DFT results

Compound, Space group, Method, Bulk modulus B [GPa]
CdZn5Te6, R3m, PET-OMat-S+D3(BJ) (machine-learned potential), 47
AuCuGaAl, Cmme, PET-OMat-S (machine-learned potential), 85
Sc2ZrIn, P4/mmm, DFT-PBEsol, 77
AgLiCdSiS4, I-4, DFT-PBEsol, 54
half-Heusler ScNiBi, F-43m, PET-OMAD-S (machine-learned potential), 93
K2MgSiS4, I-42m, MACE-MPA-0 (machine-learned potential), 26
TaTi3C2N2, I4/mmm, DFT-PBEsol, 303
NbAgCoNi3, R3m, DFT-r2SCAN, 221
TaCu2, P63/mmc, PET-OMat-S (machine-learned potential), 172
BaSr2SnC, P4/mmm, DFT-HSE06, 37
Sr4H5F3, P-43m, DFT-r2SCAN, 50
Mg2NBr, R-3m, DFT (LDA), 88